We ran ωB97X-D3(BJ) on gaseous RuH(PhEt)Br (PhEt: ethylbenzene) and found that its dipole moment is 6.29 D.